DFT results

BaLaCuCoO$_5$ in P4mm, No. 99; r2SCAN+U; gap slope with pressure 1.9 meV/GPa; calculated gap slope with log volume -0.23 eV; calculated least direct gap slope with log volume -0.20 eV; log moment slope with log volume 0.18; hydrostatic bulk modulus 123 GPa
LaAgOS in P4/nmm; r²SCAN; gap slope with pressure 25.5 meV/GPa; calculated gap slope with log volume -1.97 eV; calculated least direct gap slope with log volume -1.97 eV; hydrostatic bulk modulus 77.2 GPa
C$_2$H$_8$I$_2$N$_4$S$_2$ in C2/c, No. 15; r2SCAN+rVV10; gap slope with pressure 2.3 meV/GPa; calculated gap slope with log volume -0.03 eV; calculated least direct gap slope with log volume -0.06 eV; hydrostatic bulk modulus 13.5 GPa
strontium iron iridium oxide (Sr$_4$Fe$_3$IrO$_{12}$) in P4/m, No. 83; r2SCAN+U; gap slope with pressure 9.3 meV/GPa; calculated gap slope with log volume -1.49 eV; log moment slope with log volume 0.12; hydrostatic bulk modulus 160 GPa
Eu$_2$GeB$_2$O$_8$ in Pbcn, No. 60; r²SCAN; gap slope with pressure 7.5 meV/GPa; calculated gap slope with log volume -0.96 eV; calculated least direct gap slope with log volume -0.96 eV; log moment slope with log volume 0.20; hydrostatic bulk modulus 128 GPa
BiCu3Co4O12 in Im-3; r2SCAN+U; gap slope with pressure 0.1 meV/GPa; calculated gap slope with log volume -0.03 eV; calculated least direct gap slope with log volume -0.03 eV; hydrostatic bulk modulus 243 GPa
C4H16Mn2N2O14P2 in P21/c; r2SCAN+U+rVV10; gap slope with pressure -73.5 meV/GPa; calculated gap slope with log volume 2.53 eV; calculated least direct gap slope with log volume 2.55 eV; log moment slope with log volume 0.01; hydrostatic bulk modulus 34.4 GPa
Ba$_3$Ho$_2$Cu$_2$PtO$_{10}$ in C2/m, No. 12; r²SCAN (remark: 4f levels left out; 4f moments left out); gap slope with pressure 2.0 meV/GPa; calculated gap slope with log volume -0.23 eV; calculated least direct gap slope with log volume -0.08 eV; log moment slope with log volume 0.06; hydrostatic bulk modulus 117 GPa
CsRbS in P4/nmm; r2SCAN+rVV10; gap slope with pressure 116 meV/GPa; calculated gap slope with log volume -2.05 eV; calculated least direct gap slope with log volume -2.11 eV; hydrostatic bulk modulus 17.7 GPa
aluminum iridium fluoride (AlIrF$_6$) in R-3, No. 148; r²SCAN; gap slope with pressure 56.4 meV/GPa; calculated gap slope with log volume -2.86 eV; calculated least direct gap slope with log volume -2.88 eV; hydrostatic bulk modulus 50.7 GPa
germanium diselenide in Fdd2, No. 43; r2SCAN+rVV10; gap slope with pressure -16.3 meV/GPa; calculated gap slope with log volume 0.32 eV; calculated least direct gap slope with log volume 0.49 eV; hydrostatic bulk modulus 19.5 GPa
monoclinic C13H9CoNO5 in #15; r2SCAN+rVV10; gap slope with pressure -72.2 meV/GPa; calculated gap slope with log volume 1.63 eV; calculated least direct gap slope with log volume 1.62 eV; log moment slope with log volume -0.01; hydrostatic bulk modulus 22.6 GPa
KH$_4$F$_5$ in I4$_1$/a, No. 88; r²SCAN; gap slope with pressure 110 meV/GPa; calculated gap slope with log volume -1.53 eV; calculated least direct gap slope with log volume -1.54 eV; hydrostatic bulk modulus 14.0 GPa
CrMoF6 in R-3; r2SCAN+U; gap slope with pressure 16.7 meV/GPa; calculated gap slope with log volume -0.48 eV; calculated least direct gap slope with log volume -1.12 eV; log moment slope with log volume 0.00; hydrostatic bulk modulus 28.9 GPa
indium selenide (In$_2$Se$_5$) in I4/m, No. 87; r2SCAN+rVV10; gap slope with pressure -46.6 meV/GPa; calculated gap slope with log volume 1.27 eV; calculated least direct gap slope with log volume -0.19 eV; hydrostatic bulk modulus 27.2 GPa
Ge$_2$VO$_6$ in C2/c, No. 15; r2SCAN+U; gap slope with pressure 0.1 meV/GPa; calculated gap slope with log volume -0.01 eV; calculated least direct gap slope with log volume -0.99 eV; log moment slope with log volume 0.33; hydrostatic bulk modulus 91.2 GPa